crystal, symmetry, case, functional, remark, result
RbAuO2, Cmcm, n-type carriers, HSE06 with spin–orbit coupling, -, thermopower S with 1e+18 carriers/cm³ at 300 K -618 μV K⁻¹; thermopower S with 1e+19 carriers/cm³ at 300 K -420 μV K⁻¹; thermopower S with 1e+20 carriers/cm³ at 300 K -230 μV K⁻¹; thermopower S with 1e+21 carriers/cm³ at 300 K -88 μV K⁻¹
TlSe-type InGaSe2, -, n-type carriers, r2SCAN with spin–orbit coupling, "The undoped crystal's own electrons and holes change the coefficient by 10 μV/K or more up to 10¹⁹ per cm³ at 300 K, up to 10²⁰ at 600 K and up to 10²⁰ at 900 K, and the second set's often at heavier doping and lower temperature too. Those values, of which some even have their sign reversed, hang on the overlap, and on giving electrons and holes the same relaxation time. r2SCAN can close a real gap. HSE06 gives these bands a gap of 0.10 eV", thermopower S with 1e+18 carriers/cm³ at 300 K 29 μV K⁻¹; thermopower S with 1e+19 carriers/cm³ at 300 K 12 μV K⁻¹; thermopower S with 1e+20 carriers/cm³ at 300 K -56 μV K⁻¹
YAB (yttrium aluminium borate), -, holes, HSE06 with spin–orbit coupling, "The holes are so heavy that they may hop rather than move in bands, which the calculation assumes", thermopower S with 1e+18 carriers/cm³ at 300 K 832 μV K⁻¹; thermopower S with 1e+19 carriers/cm³ at 300 K 634 μV K⁻¹; thermopower S with 1e+20 carriers/cm³ at 300 K 435 μV K⁻¹; thermopower S with 1e+21 carriers/cm³ at 300 K 235 μV K⁻¹
Ba2LaSbO6, R-3, electrons, r2SCAN with spin–orbit coupling, -, thermopower S with 1e+18 carriers/cm³ at 300 K -553 μV K⁻¹; thermopower S with 1e+19 carriers/cm³ at 300 K -357 μV K⁻¹; thermopower S with 1e+20 carriers/cm³ at 300 K -174 μV K⁻¹; thermopower S with 1e+21 carriers/cm³ at 300 K -53 μV K⁻¹